DFT results

[r2SCAN] Mn5Pd15B (space group No. 123): net spin moment = 1.14 μB per atom